First-principles data

| Formula | Space group | Case | Theory | Remark | Result |
|---|---|---|---|---|---|
| KGa6 | Pm-3m | - | DFT-LDA | - | formation energy 0.10 eV per atom |
| Au2Ag6Bi | Immm | - | MS-PBEl | - | calculated band gap 0.00 eV |
| Mn2FeNi9 | P-3m1 | - | r²SCAN+rVV10 | - | calculated band gap 0.00 eV |
| SrCa2TeN4 | Pmn21 | - | r²SCANh | - | calculated band gap 2.86 eV |
| Pt3NiS8 | R-3m | +2.4% (10-10) biaxial strain, out-of-plane dimension fixed | HSE06+D3 | - | calculated band gap 0.91 eV |
| CoPdAs | F-43m | - | r²SCAN+rVV10 | doubtful: it includes the strain energy of another functional's geometry | energy relative to the P4/nmm structure 241.2 meV/atom |
| NaIF | I4/mmm | - | HSE | - | calculated band gap 1.21 eV |
| ScHfN | P-6m2 | - | OFR2 | - | volume 15.2 Å³ per atom |
| sodium chromium disulfide | P-3m1 | cell parameters taken from NaCrSe2 | HSE | - | calculated band gap 2.23 eV |
| TaW4MoAs6 | P3m1 | under uniaxial strain of -1.6% in the [0001] direction | GGA-PBEsol | - | density of states within about 0.4 eV of the Fermi level 0.970 states/eV per atom; energy relative to the unstrained cell 3.411 meV/atom; uniaxial stress, positive in tension -3.752 GPa |
| BaAg2SiS3Se | P1 | - | GGA-PBEsol | - | volume 23.1 Å³ per atom |
| Sc2GeO4 | Fd-3m | at 8 GPa | HSE | - | lattice constant a 8.883 Å; density 4.293 g/cm³; mean distance to the nearest neighbour 2.107 Å; shortest distance from Sc to its first shell of neighbours 2.101 Å; longest distance from Sc to its first shell of neighbours 2.101 Å; change in volume -4.918 % |